Q: What does N12 give for Ti2GaN (titanium gallium nitride) in R-3m?
A: The ΔHf is -1.19 eV/atom.

Task: estimate the SevenNet-0 (machine-learned potential) result for PuGe3 (plutonium germanide) in P4/mmm.
Answer: ΔHf -0.29 eV/atom

Q: What does PET-OMat-S (machine-learned potential) give for ReNiSn intermetallic in F-43m?
A: The ΔHf is 0.52 eV/atom.

Task: estimate the DFT-PBEsol result for Mg3Al2S6 in R3.
Answer: ΔHf -1.24 eV/atom

Q: What does DFT-HSE06 give for TaTiW2 intermetallic in Fm-3m?
A: The ΔHf is 0.04 eV/atom.

Q: What does SCAN give for AlAgSiSe4 in I-4?
A: The ΔHf is -0.61 eV/atom.

Q: What does MACE-MPA-0 (machine-learned potential) give for HfNi6As (hafnium nickel arsenide) in P4/mmm?
A: The ΔHf is -0.34 eV/atom.

Q: What does DFT-r2SCAN give for PuPd intermetallic in Pnma?
A: The ΔHf is -0.68 eV/atom.

Q: What does DFT-r2SCAN give for Rb3K2HgSb2 (rubidium potassium mercury antimonide) in R-3m?
A: The ΔHf is -0.46 eV/atom.

Q: What does rev-vdW-DF2 give for ordered InSe0.75S0.25 in P3m1?
A: The ΔHf is -0.51 eV/atom.

Q: What does SevenNet-l3i5 (machine-learned potential) give for MoPt3Si2 (molybdenum platinum silicide) in P4/mmm?
A: The ΔHf is -0.27 eV/atom.

Q: What does LAK give for RhCo2Pt2Al5 in P4/mmm (remark: doubtful: it includes the strain energy of another functional's geometry)?
A: The ΔHf is -0.78 eV/atom.

Task: estimate the DFT-PBEsol result for W2IrCo2Si4 (tungsten iridium cobalt silicide) in P3m1.
Answer: ΔHf -0.28 eV/atom

Task: estimate the RPA@PBEsol result for Mn4GaAlN2 in P-6m2 (remark: doubtful: it includes the strain energy of another functional's geometry).
Answer: ΔHf -0.25 eV/atom

Q: What does DFT (LDA) give for PuRu2 intermetallic in P63/mmc?
A: The ΔHf is -0.15 eV/atom.

Q: What does DFT-HSE06 give for Al2Ga3N2Sb3 in Cm (remark: doubtful: it includes the strain energy of another functional's geometry)?
A: The ΔHf is -0.15 eV/atom.

Task: estimate the DFT-HSE06 result for Y2Ag2Cd3 intermetallic in C2/m.
Answer: ΔHf -0.32 eV/atom

Task: estimate the r2SCAN+D3(BJ)-ATM+SOC result for Zn2Cd3Se4Te in Imm2.
Answer: ΔHf -0.71 eV/atom

Q: What does DFT-PBEsol give for Pb3Zn3Se4Te2 in P3m1?
A: The ΔHf is -0.36 eV/atom.

Task: estimate the DFT-r2SCAN result for CdRuGa intermetallic in Cmcm.
Answer: ΔHf -0.03 eV/atom

Task: estimate the AM05 result for HgCd3S2Te2 in R3m (remark: doubtful: it includes the strain energy of another functional's geometry).
Answer: ΔHf -0.37 eV/atom

Q: What does DFT-r2SCAN give for MoHf3C2N2 in R-3m?
A: The ΔHf is -1.32 eV/atom.

Task: estimate the DFT (LDA) result for NaAlSi (sodium aluminum silicide) in P4/nmm.
Answer: ΔHf -0.09 eV/atom

Task: estimate the r2SCAN-L result for Zr3Pd2Si4 in C2/m.
Answer: ΔHf -0.75 eV/atom